First-principles data

With r2SCAN+rVV10, we obtain for the reaction N-H* + SiMe2(tBu)(NMe2) → N-SiMe2(tBu)* + HNMe2 (SiMe2(tBu)(NMe2) = (tert-butyl)(dimethylamino)dimethylsilane) on amorphous Si3N4, surface groups: 4.3 NH2/nm² + 4.3 NH/nm² (A = 1.16 nm² per cell) (remark: one patch of a glass that a learned potential made; the slab has a lower form) a Bader net atomic charge of the reacting H at the saddle point of 0.50 e and a Bader net atomic charge of the reacting Si at the saddle point of 2.92 e.
Calculations on the reaction O-H* + SiMe3(OMe) → O-SiMe3* + MeOH (first ligand exchange) on alpha-cristobalite SiO2 (101) surface, single silanol coverage 4.9 /nm² (A = 1.63 nm² per surface cell) with r2SCAN+rVV10 yield a Bader net atomic charge on the reacting H atom, transition state of 0.67 e and a Bader net atomic charge on the reacting Si atom, transition state of 3.02 e.